Computed values

## VMo3Te5S3 (Pm)
PET-MAD-S 1.6 (machine-learned potential) results
remark: doubtful: it includes the strain energy of another functional's geometry
mixing energy relative to VMo3Te8 and VMo3S8 in the Pm structure: 10.03 meV per atom